{"compound": "hexagonal ThAsH", "space_group": "P63/mmc", "method": "DFT (r2SCAN)", "G-modulus [GPa]": 73, "E [GPa]": 179}